## tetragonal Be4CdTe5 [No. 119]
HSE06 hybrid DFT results
threshold energy for strong absorption (10 per micrometer): 3.455 eV
power reflection coefficient at 589 nm: 22.31 %
index of refraction at 589 nm: 2.790
k (589 nm): 0.000
index of refraction at 193 nm: 2.125
k (193 nm): 3.002

## trigonal SiC [No. 156], -1% strain applied along the [1-100] axis
r2SCAN meta-GGA results
threshold energy for strong absorption (10 per micrometer): 5.087 eV
power reflection coefficient at 589 nm: 20.30 %
index of refraction at 589 nm: 2.640
k (589 nm): 0.000
index of refraction at 193 nm: 3.873
k (193 nm): 1.158
lab value: unstrained SiC (phase not stated): refractive index = 2.63 (at 633 nm)

## NaAlW2O8 [P-3m1]
HSE06 hybrid DFT results
threshold energy for strong absorption (10 per micrometer): 6.451 eV
power reflection coefficient at 589 nm: 8.247 %
index of refraction at 589 nm: 1.806
k (589 nm): 0.000
index of refraction at 193 nm: 2.715
lab value: NaAlW2O8 (orthorhombic): refractive index = 1.658 (at 589 nm, least principal value)

## tetragonal LuScCu2O2Se2 [No. 99], -3% strain applied along the [110] axis
RS-DDH results
threshold energy for strong absorption (10 per micrometer): 2.740 eV
power reflection coefficient at 589 nm: 26.22 %
index of refraction at 589 nm: 3.099
k (589 nm): 0.007
index of refraction at 193 nm: 2.918
k (193 nm): 1.756